- NZr(10-10) surface (space group P6_3/mmc), film thickness 5.5 Å: PBE (remark: doubtful: it includes the strain energy of another functional's geometry) surface energy per unit area 2.22 J/m²
- In3Al2AsSb4 (space group R3m), (11-20) surface, 4.4 Å film: PET-OMat-S (machine-learned potential) surface energy per unit area 0.32 J/m²
- dhcp Al(10-10) surface, film thickness 12.4 Å: r2SCAN (remark: doubtful: it includes the strain energy of another functional's geometry) surface energy per unit area 0.92 J/m² [measured: Al (Fm-3m): mean surface energy = 0.98 J/m² (solid-vapor surface)]
- MnZnPd2 (space group Pmmm), (110) surface, 9.0 Å film: PET-OMat-S (machine-learned potential) surface energy per unit area 1.17 J/m²
- ordered Cd0.5Hg0.5Se(11-20) surface (space group P3m1), film thickness 8.8 Å: PET-OMat-S (machine-learned potential) surface energy per unit area 0.16 J/m²
- AlBiGaSb(11-20) surface (space group R3m), film thickness 9.0 Å: PBEsol (remark: doubtful: it includes the strain energy of another functional's geometry) surface energy per unit area 0.49 J/m²
- rutile TiO2 (space group P42/mnm), (001) surface, 5.9 Å film: rigid-ion Morse (force field) (remark: doubtful) surface energy per unit area 1.66 J/m² [measured: TiO2 (rutile, P42/mnm): mean surface energy = 2.2 J/m² (anhydrous surface)]
- TiNiSi2 (space group Pmmn), (100) surface, 5.8 Å film: PBE (remark: doubtful: it includes the strain energy of another functional's geometry) surface energy per unit area 1.21 J/m²
- ordered In0.5Al0.5N(11-20) surface (space group P3m1), film thickness 6.6 Å: PBE+D3(BJ) (remark: doubtful: it includes the strain energy of another functional's geometry) surface energy per unit area 1.68 J/m²
- GeSiTa(0001) surface (space group P3_212), film thickness 4.4 Å: PBEsol surface energy per unit area 2.06 J/m²
- W (space group Im-3m), (110) surface, 11.2 Å film: spline MEAM (force field) surface energy per unit area 2.92 J/m² [measured: W (bcc, Im-3m): mean surface energy = 2.8 J/m²]
- GePdPtSi(100) surface (space group Pmn2_1), film thickness 3.6 Å: PBEsol surface energy per unit area 1.22 J/m²
- FeS2Se2Ti2(010) surface (space group C2/m), film thickness 8.4 Å: PBE (remark: doubtful: it includes the strain energy of another functional's geometry) surface energy per unit area 0.80 J/m²
- Al4NiZn(100) surface (space group I422), film thickness 9.1 Å: PBEsol surface energy per unit area 1.28 J/m²
- Pb4SSe2Te(100) surface (space group I4/mmm), film thickness 15.4 Å: PET-OMat-S (machine-learned potential) surface energy per unit area 0.14 J/m²
- TiP-type HfP(11-20) surface, film thickness 5.4 Å: r2SCAN surface energy per unit area 1.84 J/m²
- monoclinic CuF2(010) surface, film thickness 11.6 Å: PBE (remark: doubtful: it includes the strain energy of another functional's geometry) surface energy per unit area 0.35 J/m²
- AlCo2Fe(110) surface (space group Fm-3m), film thickness 4.0 Å: SevenNet-0 (machine-learned potential) surface energy per unit area 2.40 J/m²
- ordered Sc0.75In0.25N(110) surface (space group P4/mmm), film thickness 6.8 Å: PET-OMat-S (machine-learned potential) surface energy per unit area 1.00 J/m²
- LaMn2Si2 (space group I4/mmm), (101) surface, 7.4 Å film: PBEsol surface energy per unit area 1.84 J/m²
- L10 NiFe (space group P4/mmm), (110) surface, 3.5 Å film: r2SCAN (remark: doubtful: it includes the strain energy of another functional's geometry) surface energy per unit area 2.48 J/m²
- GeIrPtSi(100) surface (space group Pmn2_1), film thickness 5.4 Å: PBEsol surface energy per unit area 1.89 J/m²
- ordered PbS0.5Se0.5(11-20) surface (space group P3m1), film thickness 10.1 Å: PBE+rVV10L (remark: doubtful: it includes the strain energy of another functional's geometry) surface energy per unit area 0.21 J/m²
- Ge3IrLa(100) surface (space group I4mm), film thickness 6.6 Å: PBEsol surface energy per unit area 1.17 J/m²